Formula & Space group & Case & Method & Remark & Surface formation energy [J/m2] \\
\hline
YNiAl4Ge2 & R-3m, no. 166 & (11-20) surface plane, film 10.2 angstroms in thickness & BEEF-vdW & doubtful: it includes the strain energy of another functional's geometry & 1.29 \\
AuZn5 & P2_1/m, no. 11 & (010) surface plane, film 16.0 angstroms in thickness & r2SCAN & - & 1.06 \\
Pb2Sn2HgS5 & Cm, no. 8 & (010) surface plane, film 8.3 angstroms in thickness & PET-OMAD-S (machine-learned potential) & - & 0.27 \\
UAsTe & P4/nmm, no. 129 & (100) surface plane, film 4.1 angstroms in thickness & SCAN+rVV10 & doubtful: it includes the strain energy of another functional's geometry & 0.90 \\
Pt2Te & P6_3/mmc, no. 194 & (0001) surface plane, film 8.7 angstroms in thickness & r2SCAN+SOC & - & 2.04 \\
RbLiBr2 & Immm, no. 71 & (001) surface plane, film 7.7 angstroms in thickness & optB88-vdW & doubtful: it includes the strain energy of another functional's geometry & 0.33 \\
SrAc2S2H4 & I4/mmm, no. 139 & (100) surface plane, film 8.3 angstroms in thickness & PBEsol & - & 0.90 \\
WCrB2 & I4_1md, no. 109 & (100) surface plane, film 6.0 angstroms in thickness & PBEsol & - & 4.15 \\
Zr2MoB6 & P6/mmm, no. 191 & (10-10) surface plane, film 13.9 angstroms in thickness & SG4 & doubtful: it includes the strain energy of another functional's geometry & 3.07 \\
Ba2Ga3Si & P-6m2, no. 187 & (11-20) surface plane, film 8.6 angstroms in thickness & PBEsol & - & 0.83 \\
MgHf2Ni4Al & P-3m1, no. 164 & (10-10) surface plane, film 3.6 angstroms in thickness & r2SCAN & - & 2.56 \\
YCo2Si2 & I4/mmm & (100) surface, 11.5 Å film & PBEsol & - & 2.39 \\
Cd4HgS4Te & Imm2, no. 44 & (010) surface plane, film 8.5 angstroms in thickness & r2SCAN+D3(BJ)+SOC & doubtful: it includes the strain energy of another functional's geometry & 0.46 \\
Ge2SeTe & Cm, no. 8 & (010) surface plane, film 8.1 angstroms in thickness & r2SCAN & - & 0.28 \\
YbNiAl & P-62m, no. 189 & (10-10) surface plane, film 17.1 angstroms in thickness & r2SCAN+rVV10 & doubtful: it includes the strain energy of another functional's geometry & 1.58 \\
Zr2Ga & P6_3/mmc, no. 194 & (10-10) surface plane, film 12.5 angstroms in thickness & PET-OMat-S (machine-learned potential) & - & 1.75 \\
CrIr5 & P4/mmm & (110) surface, 7.6 Å film & r2SCAN & - & 2.98 \\
La3ZnIn2 & P4/mmm & (110) surface, 10.6 Å film & HSE03+SOC & doubtful: it includes the strain energy of another functional's geometry & 0.80 \\
Li2AgAsS4 & I-42m, no. 121 & (100) surface plane, film 5.5 angstroms in thickness & GAM & doubtful: it includes the strain energy of another functional's geometry & 0.40 \\
La2HfZrPt2 & Ibam & (001) surface, 4.7 Å film & r2SCAN & - & 1.19 \\
Pb4SnSSe4 & C2/m, no. 12 & (010) surface plane, film 6.4 angstroms in thickness & r2SCAN & - & 0.55 \\
CeOBiS2 & P4/nmm & (100) surface, 6.0 Å film & PBEsol & - & 0.79 \\
Zr6C3O2 & C2/m & (110) surface, 14.1 Å film & PBEsol & - & 2.68 \\
NiCu4Al5 & P4/mmm, no. 123 & (101) surface plane, film 8.7 angstroms in thickness & HSE06 & doubtful: it includes the strain energy of another functional's geometry & 1.40 \\